r²SCAN+SOC predicts that Hf2Li (#139) has an atomic volume of 20.7 Å^3/atom. PBE+D3(BJ) predicts that B2NP (#187) (at 2 GPa) has a theoretical direct band gap of 0.406 eV.